Simulation summary

| Formula | Symmetry | System | Theory | Remark | Result |
|---|---|---|---|---|---|
| ditantalum nitride | P-3m1 | freestanding nanowire (growth direction [0001], diameter 0.65 nm), 12 atoms per unit cell, composition Ta8N4 | r2SCAN | magnetic here, unlike the bulk, perhaps spuriously; another spin state competes | highest atom-resolved magnetic moment 0.21 μB; lowest signed atom-resolved magnetic moment (positive along the largest moment) 0.00 μB; net total of the atom-resolved magnetic moments (12-atom cell) 0.88 μB |
| wurtzite AlN | P63mc | Ge on Al's site next to S on N's site, charge -1, spin 1/2, about Cs symmetry, nucleus: Al with 4 N at 1.86 to 1.91 Å, 4.79 Å from the atom with the most spin, mean of 3 alike | HSE06 | - | net spin within the atom's Voronoi cell 0.005 electrons; site-projected net spin of s character (PAW sphere) 0.001 electrons; integrated p spin density inside the atomic PAW sphere 0.002 electrons |
| gaseous GaH2Ph | - | name: dihydrido(phenyl)gallium | G0W0@ωB97X-D3(BJ)//ωB97X-D3(BJ) | not checked against measurements | binding energy of occupied level 14 counted down from the HOMO, degenerate levels counted once 23.6 eV; binding energy of occupied level 15 counted down from the HOMO, degenerate levels counted once 26.0 eV; binding energy of occupied level 16 counted down from the HOMO, degenerate levels counted once 26.3 eV |
| a Si vacancy with 2 N in place of 2 C beside it near the interface of nitrided SiO2 on the polar faces of 4H-SiC | - | 3.2 Å into the 4H-SiC from interface 1, the Si face, (0001), of 4H-SiC against nitrided SiO2 | HSE06 | one site in one model; a broken-symmetry spin state | total spin moment in charge state 0 0.00 μB; largest atomic Hirshfeld spin population, on C, charge state 0 -0.60 μB |